DFT results

reaction in water of the H2PO4⁻ anion with the silicon nitride model compound Si(NH2)2F-N(SiH3)2 to break the Si–N bond, 3 additional explicit water molecules, 1 M etchant, associative mechanism by ωB97M-V/SMD//B3LYP-D4 (remark: this method missed its lab check) -> electronic energy of the third intermediate (an adduct) with respect to the isolated reactants -148.7 kJ/mol, electronic energy of the 4th TS (H is transferred) minus the sum of the electronic energies of the isolated reactants -110.7 kJ/mol, electronic energy of the adduct formed as the fourth intermediate, taking the reactants at infinite separation as zero -120.9 kJ/mol, ΔE_elec(separated reactants → TS5, Si–N bond breaking) -97.7 kJ/mol, electronic energy of the product complex relative to the isolated reactants -133.7 kJ/mol
the aqueous cleavage of the Si-O bond of Si(OSiH3)F2-OSiH3 (a cluster model of SiO2) by OH⁻, 6 further explicit waters, etchant at 1 mol/L, associative path by ωB97M-V/SMD//B3LYP-D4 (remark: this method missed its lab check) -> electronic energy of the third intermediate (an adduct) with respect to the isolated reactants -70.8 kJ/mol, electronic energy of the 4th TS (H is transferred) minus the sum of the electronic energies of the isolated reactants -66.6 kJ/mol, electronic energy of the adduct formed as the fourth intermediate, taking the reactants at infinite separation as zero -81.9 kJ/mol, electronic energy of adduct intermediate I5 measured from the separated-reactant limit -77.4 kJ/mol, ΔE_elec(separated reactants → TS5, Si–O bond breaking) -78.0 kJ/mol, electronic energy of the product complex relative to the isolated reactants -118.7 kJ/mol
aqueous cleavage of the Si-Si bond of SiH(NH2)2-SiH3 (a cluster model of silicon-rich nitride) by water, microsolvated by 3 additional waters, in pure water, associative channel by ωB97M-V/SMD//B3LYP-D4 (remark: this method missed its lab check) -> electronic energy of the third intermediate (an adduct) with respect to the isolated reactants -90.9 kJ/mol, electronic energy of the fourth transition state relative to the separated reactants (Si-Si breaks) -60.0 kJ/mol, electronic energy of the fourth intermediate relative to the separated reactants (with the bond broken and a new group on the center) -93.0 kJ/mol, electronic energy of transition state 5 (H transfer) vs. separated reactants -74.6 kJ/mol, electronic energy of the product complex relative to the isolated reactants -177.9 kJ/mol
reaction in water of the H2F3⁻ anion with the silicon nitride model compound Si(NH2)F2-NHSiH3 to break the Si–N bond, 3 additional explicit water molecules, 1 M etchant, associative mechanism by ωB97M-V/SMD//B3LYP-D4 (remark: this method missed its lab check) -> electronic energy of the third intermediate (an adduct) with respect to the isolated reactants -122.4 kJ/mol, fourth transition-state electronic energy relative to separated reactants (3×H transfer) -83.5 kJ/mol, electronic energy of the adduct formed as the fourth intermediate, taking the reactants at infinite separation as zero -168.9 kJ/mol, ΔE_elec(separated reactants → TS5, Si–N bond breaking) -130.6 kJ/mol, electronic energy of the product complex relative to the isolated reactants -199.9 kJ/mol
Si–N bond cleavage in Si(CH3)(NH2)2-NHSiH3 (SiCN cluster model) by two HF molecules in aqueous solution, 3 additional explicit water molecules, 1 M preassociated etchant, associative pathway by ωB97M-V/SMD//B3LYP-D4 (remark: this method missed its lab check) -> electronic energy of the third intermediate (an adduct) with respect to the isolated reactants -166.1 kJ/mol, electronic energy of the 4th TS (H is transferred) minus the sum of the electronic energies of the isolated reactants -134.7 kJ/mol, electronic energy of the adduct formed as the fourth intermediate, taking the reactants at infinite separation as zero -149.2 kJ/mol, electronic energy of transition state 5 (H transfer) vs. separated reactants -125.5 kJ/mol, electronic energy of adduct intermediate I5 measured from the separated-reactant limit -135.5 kJ/mol, electronic energy of the sixth transition state relative to the separated reactants, Si-N breaks -127.1 kJ/mol
reaction of the F⁻ anion with the silicon nitride model compound SiF3-NHSi(OH)3 to break the Si–N bond under aqueous conditions, 3 additional explicit water molecules, 1 M etchant, associative mechanism by ωB97M-V/SMD//B3LYP-D4 (remark: this method missed its lab check) -> electronic energy of the third intermediate (an adduct) with respect to the isolated reactants -155.9 kJ/mol, electronic energy change from the isolated reactants to the fourth TS (cleavage of the silicon–nitrogen bond) -128.3 kJ/mol, electronic energy of the product complex relative to the isolated reactants -143.9 kJ/mol